First-principles data

* Rb2TiF5 (Immm, no. 71), (100) surface plane, 10.0 Å thick: DFT-HSE06 conduction band minimum below the vacuum level 0.9 eV
* CaIr2Sn2 (P4/nmm, no. 129): DFT-r2SCAN density of states within about 0.4 eV of the Fermi energy 0.446 states/eV per atom
* In4Sb3Se (I-42m, no. 121), neutral missing Se atom, 32-atom cell, μi = μi(pure element): SevenNet-0 (machine-learned potential) E_f 1.8 eV
* FeCo2PtNi4 (Pmmm, no. 47), neutral missing Co atom, 32-atom supercell: DFT-PBEsol density of states within about 0.4 eV of the Fermi energy 1.116 states/eV per atom, DOS spin polarization near EF -51.56 %, total magnetic moment per cell 34.88 μ_B, maximum local spin moment 2.824 μ_B
* Cd3Zn3S4Se2 (P-4m2), P substituting for Se, 1 in 4: DFT (LDA) (remark: doubtful) total magnetic moment per cell 0.000 μ_B, maximum local spin moment 0.000 μ_B
* Sc8As3Te4S (R-3m, no. 166), neutral missing As atom, 32-atom supercell: DFT-r2SCAN mean outward displacement of first-shell atoms from the defect site 0.008 Å, maximum displacement of a host atom from its unrelaxed position 0.045 Å
* YBiC3N6 (R3c, no. 161): DFT-PBEsol cell volume per atom 17 Å³ per atom
* CaIn2Ge2 (P-3m1, no. 164): DFT-r2SCAN formation enthalpy -0.4 eV atom⁻¹
* SrLaGa2 (P-1), neutral Sr interstitial, 32-atom cell: SOGGA density of states within about 0.4 eV of the Fermi energy 0.794 states/eV per atom
* Sn5HgSe6 (C2/m, no. 12), neutral missing Sn atom (site 3 of 3), 36-atom cell, μi = μi(pure element): SevenNet-0 (machine-learned potential) E_f 0.3 eV
* IrSn4 (Ccce, no. 68): DFT-r2SCAN cell parameter a 6.346 Å, unit-cell edge length b 11.60 Å, unit cell dimension c 6.300 Å, calculated density 9.554 g cm⁻³, mean NN distance 2.758 Å, shortest interatomic distance 2.758 Å
* ScI3, substitutional Ti on the Sc site in a sheet, 1 out of 8: r²SCAN+D3(BJ)-ATM E_vac − E_VBM 5.5 eV